Calculated properties

Task: estimate the PET-OMat-S (machine-learned potential) result for rhombohedral Ca3Si5Ge (space group R3).
Answer: Hill shear modulus 36.06 GPa, Young's modulus (Voigt–Reuss–Hill average) 89.50 GPa, highest Γ-point phonon frequency of the simulation cell 421.8 1/cm, energy of mixing ΔE_mix (reference states: CaGe2 and CaSi2, both in space group P-3m1) 6.642 meV per atom, Hill-averaged Poisson ratio 0.241 and longitudinal wave velocity of the polycrystalline aggregate 6.120 km/s

Q: What does MACE-MPA-0 (machine-learned potential) give for cubic Al (space group Fm-3m)?
A: The Hill shear modulus is 27.56 GPa, the Young's modulus (Voigt–Reuss–Hill average) is 74.34 GPa, the C11 is 115.0 GPa, the C12 is 65.06 GPa, the C44 is 29.43 GPa and the Hill-averaged Poisson ratio is 0.348.
As measured, Al (Fm-3m) has a shear modulus of 26.1 GPa (fcc, polycrystal), a Young's modulus of 71 GPa (in tension), a C11 of 106.75 GPa (single crystal, 298 K), a C12 of 60.8 GPa (fcc, single crystal), a C44 of 28.4 GPa (fcc, single crystal, 298 K) and a Poisson's ratio of 0.33 (cast).